DFT results

Crystal, Space group, System, lab value, Theory, Remark, Result
Al2AgCo, "P-3m1, no. 164", "In-on-Al substitution (In_Al), sublattice concentration 1/18", -, PBEsol, -, DOS within ~0.4 eV of EF 0.509 states/eV per atom; spin polarisation of the electronic states near the Fermi level -14.37 %; net magnetic moment of the simulation cell (spin only) 5.641 μ_B; highest spin moment of any atom 0.710 μ_B
Pd3Sc3Mg2, "P6_3/mcm, no. 193", "Lu-on-Sc substitution (Lu_Sc), sublattice concentration 1/12", -, SCAN+rVV10, -, DOS within ~0.4 eV of EF 0.710 states/eV per atom
InTi4CuSe8, "I-4m2, no. 119", -, -, BLYP, -, DOS within ~0.4 eV of EF 0.593 states/eV per atom; spin polarisation of the electronic states near the Fermi level 56.99 %; highest spin moment of any atom 0.792 μ_B
ScY4Se7, "Cm, no. 8", -, -, PBEsol, -, DOS within ~0.4 eV of EF 0.236 states/eV per atom
Ag5CuAl4, Pm, "Mg substituting for Ag (site 4 of 5), 1 in 20", -, r2SCAN, -, DOS within ~0.4 eV of EF 0.246 states/eV per atom
Cu3Pd8, "C2/m, no. 12", "Zn-on-Cu substitution (Zn_Cu) (next to 1 Cu and 11 Pd), sublattice concentration 1/9", -, PBEsol, -, DOS within ~0.4 eV of EF 1.203 states/eV per atom
Sc5FeZn4, P4/mmm, -, -, LDA, -, DOS within ~0.4 eV of EF 0.888 states/eV per atom
HfScN2, "P4/mmm, no. 123", -, -, HSE12s, -, DOS within ~0.4 eV of EF 0.186 states/eV per atom
Ag2Zr2Si3Ge, "P-4m2, no. 115", -, -, SOGGA, -, DOS within ~0.4 eV of EF 0.403 states/eV per atom
MnMoTa2, "P4/mmm, no. 123", "Nb-on-Ta substitution (Nb_Ta), sublattice concentration 1/16", -, r2SCAN+SOC, -, DOS within ~0.4 eV of EF 0.595 states/eV per atom
InZr6Hf, "P4/mmm, no. 123", "neutral In self-interstitial (In_i), 32-atom supercell", -, r2SCAN+SOC, -, DOS within ~0.4 eV of EF 1.073 states/eV per atom
AlNb2C MAX phase, -, "Ge-on-C substitution (Ge_C), sublattice concentration 1/8", -, SOGGA11, -, DOS within ~0.4 eV of EF 0.418 states/eV per atom
Fe2O3, "R-3c, no. 167", -, "ordered moment 4.9 μB (α, for Fe)", N12, -, DOS within ~0.4 eV of EF 0.776 states/eV per atom; spin polarisation of the electronic states near the Fermi level -88.52 %; highest spin moment of any atom 0.909 μ_B
NiCoZr4, "I422, no. 97", "neutral missing Zr atom (v_Zr), 24-atom supercell", -, HSE12s, -, DOS within ~0.4 eV of EF 0.890 states/eV per atom
AlB2-type NbB2, -, "Y-on-Nb substitution (Y_Nb), Y doping level: 12.5%", -, LDA, -, DOS within ~0.4 eV of EF 0.305 states/eV per atom
W4C3, R-3m, -, -, rev-vdW-DF2, -, DOS within ~0.4 eV of EF 0.497 states/eV per atom
AuV12Si3, "Pmmm, no. 47", "Mn-on-vanadium substitution (Mn_V) (site 4 of 5), sublattice concentration 1/24", -, PBEsol, -, DOS within ~0.4 eV of EF 1.146 states/eV per atom
Hf3BSe3, P21/m, "neutral B-on-Se antisite (5-fold site), 28-atom cell", -, PBEsol, "doubtful: the average over energy may be far from the value at the Fermi level itself, and can even change the other way", DOS within ~0.4 eV of EF 0.272 states/eV per atom
TaCr3Ag2S8, "R-3m, no. 166", "neutral Ag antisite on the S site (Ag_S) (next to 1 Ag and 3 Cr), 28-atom supercell", -, PBEsol, -, DOS within ~0.4 eV of EF 0.278 states/eV per atom; spin polarisation of the electronic states near the Fermi level 3.88 %; net magnetic moment of the simulation cell (spin only) 16.98 μ_B; highest spin moment of any atom 2.758 μ_B
ordered Si0.5Sn0.375Ge0.125, "P-43m, no. 215", "Ga-on-Si substitution (Ga_Si), Ga doping level: 25%", -, PBEsol, -, DOS within ~0.4 eV of EF 0.320 states/eV per atom
BiMg2O4, "I4_1/amd, no. 141", "neutral C in an interstitial position (C_i), 28-atom supercell", -, PBEsol, -, DOS within ~0.4 eV of EF 0.001 states/eV per atom
MoTa2N3, "P-6m2, no. 187", "P-on-N substitution (P_N) (next to 6 Ta), sublattice concentration 1/12", -, r2SCAN, -, DOS within ~0.4 eV of EF 0.319 states/eV per atom
A15 Nb3Sn, Pm-3n, "Mg substituting for Sn, 1 in 8", -, PBEsol, -, DOS within ~0.4 eV of EF 1.183 states/eV per atom
Co2Ti2ZrSi3, "Cmcm, no. 63", -, -, AM05, -, DOS within ~0.4 eV of EF 0.788 states/eV per atom